First-principles data

NbCo3Ga2 in P4/mmm, No. 123 | r2SCAN | E_form: -0.18 eV per atom
Nb2NiSi2 in C2/m | r2SCAN | E_form: -0.74 eV per atom